According to r²SCAN, Cl impurity at the Σ7 (321)[-111] symmetric tilt grain boundary of face-centered cubic Ir (solute concentration at the boundary of 1 atom/0.83 nm²) (remark: not checked against measurements) has an energy change on moving the solute from a substitutional site in bulk Ir to the free-surface site where cleavage leaves it of -5.98 eV.